Compound; Space group; Method; Remark; Energy of mixing from HfSi6C7 and HfGe6C7 in the Imm2 structure [meV/atom]
C7 Ge5 Hf1 Si1; Cm; GFN1-xTB (tight binding); doubtful: it includes the strain energy of another functional's geometry; -61.46